Calculated properties

Formula & Symmetry & Case & Theory & Remark & Formation energy [eV/atom] & experiment \\
\hline
NiY$_{2}$GeO$_{6}$ & R-3 & - & r2SCAN & - & -2.72 & - \\
SrAuSi & Pmma & - & HSE06 & doubtful: it includes the strain energy of another functional's geometry & -0.58 & - \\
CuAgSn$_{8}$ & C222 & - & MACE-MPA-0 (machine-learned potential) & - & 0.03 & - \\
CdSbBr & P21/m & - & PET-OMAD-S+D3(BJ) (machine-learned potential) & - & -0.45 & - \\
SrCa$_{3}$Ag$_{6}$In$_{2}$ & Pm & - & GAM & - & -0.09 & - \\
HfCuGeSi & P4/nmm & - & HSE06 & - & -0.46 & - \\
Ga6N2PAs3 & P3m1 & - & MACE-MPA-0 (machine-learned potential) & - & -0.18 & - \\
VMo2S4 & C2/m & - & OFR2 & not the ground state; doubtful: it includes the strain energy of another functional's geometry & -0.92 & - \\
La$_{2}$GaFeO$_{6}$ & R-3 & - & optB86b-vdW & not the ground state; doubtful: it includes the strain energy of another functional's geometry & -2.76 & - \\
LiTiRhSi & F-43m & - & PET-OMAD-S (machine-learned potential) & - & -0.79 & - \\
RbNiSe$_{2}$ & I-4m2 & - & PET-OMat-S (machine-learned potential) & - & -0.50 & - \\
ZnZr$_{2}$N & R3m & - & vdW-DF2 & - & -0.93 & - \\
CsInS$_{2}$ & C2/c & - & PBEsol & - & -0.95 & - \\
Sc$_{3}$AlSi$_{2}$ & Immm & - & LDA & - & -0.76 & - \\
silver aluminum ditelluride & Pmn2$_{1}$ & - & HSE06 & - & -0.41 & - \\
InGa3BNP4 & Cm & - & PBEsol & - & -0.21 & - \\
ZrHfRu & I4mm & - & r²SCAN+SOC & - & -0.48 & - \\
Zn$_{4}$Hf$_{4}$BiSb$_{3}$ & I4mm & - & PET-OMAD-S (machine-learned potential) & - & -0.29 & - \\
Fe$_{2}$Ni$_{4}$MgHgN$_{2}$ & I4/mmm & - & LDA & doubtful: it includes the strain energy of another functional's geometry & -0.22 & - \\
Rb$_{2}$NaTiOF$_{5}$ & I4mm & - & SevenNet-l3i5+D3(BJ) (machine-learned potential) & - & -3.13 & - \\
GaAl$_{4}$N$_{2}$P$_{3}$ & I-4m2 & - & LAK & doubtful: it includes the strain energy of another functional's geometry & -0.75 & - \\
BeZn$_{4}$SSe$_{4}$ & R3m & - & r²SCAN+SOC & - & -0.87 & - \\
MoPdNi$_{2}$Ge$_{2}$ & P4mm & - & SevenNet-l3i5 (machine-learned potential) & - & -0.32 & - \\
SbAlF$_{6}$ & R-3 & - & PET-MAD-S 1.6+D3(BJ) (machine-learned potential) & - & -3.10 & - \\
Ta2FeCoNi4 & Cmmm & - & PBEsol & - & -0.28 & - \\
CaAuAs & P6$_{3}$mc & - & PBEsol & - & -0.89 & - \\
BaZn$_{4}$GeSi$_{2}$ & P4/mmm & - & optB88-vdW & - & -0.18 & - \\
TiPtAl5 & P4/mmm & - & SG4 & - & -0.52 & - \\
Mg$_{4}$HfAg & P4/mmm & - & HSE06 & doubtful: it includes the strain energy of another functional's geometry & -0.01 & - \\
Sn$_{7}$Ge & Cm & - & PBEsol & - & 0.04 & - \\
Mn$_{4}$Pd$_{3}$Pt & P4/mmm & - & PET-OMat-S (machine-learned potential) & not the ground state & -0.25 & - \\
wurtzite cadmium monoxide & - & started as Cmc21 & SevenNet-0 (machine-learned potential) & - & -1.03 & CdO (cubic, Fm-3m): formation enthalpy -258.4 kJ/mol, or -1.339 eV/atom (298 K) \\